DFT results

[r2SCAN+rVV10 with HSE06 band edges] ordered Cd0.5Zn0.5Se [No. 8], substitutional vanadium on the Zn site, Wyck. 2a, frac. coords. 0.49 0 0.48, most defect-favoring growth limit: formation energy (charge +3, Fermi level at VBM) = 0.58 eV, formation energy (charge +2, Fermi level at VBM) = 0.07 eV, formation energy (charge +1, Fermi level at VBM) = -0.13 eV, formation energy (charge 0, Fermi level at VBM) = 1.16 eV
[PBE0] ordered Hf0.5Zr0.5O2 [No. 7], nearest-neighbor C_O–La_Zr pair, compositionally ordered alloy (remark: the host may rearrange around C_O–La_Zr(+3); the host may rearrange around C_O(+4)): pair binding energy ((C_O-La_Zr)^{+3} from C_O^{+4} + La_Zr^{-1}, isolated defects minus complex) = 0.98 eV
[r2SCAN meta-GGA] In0.75Cu1.25O [No. 224], randomly mixed alloy (remark: The cell didn't keep the structure that is given, since its atoms moved up to 2.3 Å from their sites and it was strained by 8%, so its values are those of a distorted form): average volume per atom = 15 Å³ per atom
[HSE06 hybrid DFT] Bi2MnS4(001) surface [No. 12], outermost layer S, subsurface Bi, from the bulk band edges: EA = 3.4 eV